Simulation summary

## Ca4PSbO [I4mm]
LDA results
lowest zone-center optical phonon frequency (negative if imaginary): 97.79 cm-1

## Ti2N2O [Cc, no. 9]
MACE-MPA-0 (machine-learned potential) results
lowest zone-center optical phonon frequency (negative if imaginary): 173.5 cm-1

## Ti2CSi [Pmc21, no. 26]
PET-OMat-S (machine-learned potential) results
lowest zone-center optical phonon frequency (negative if imaginary): 60.30 cm-1

## Ni2CuSn [Ama2, no. 40]
MACE-MPA-0 (machine-learned potential) results
lowest zone-center optical phonon frequency (negative if imaginary): 81.62 cm-1